Sc<sub>3</sub>Ga (P6<sub>3</sub>/mmc, #194) by LDA (remark: doubtful: it includes the strain energy of another functional's geometry) → ΔE<sub>f</sub> -0.35 eV per atom